First-principles data

- wurtzite MgS (P63mc): r2SCAN meta-GGA largest longitudinal e 0.62 C/m², largest longitudinal d 12.6 pC/N, largest shear d 16.2 pC/N, size of hydrostatic d 1.3 pC/N, largest longitudinal g 180 mV m/N, largest thickness coupling k2 6.9 %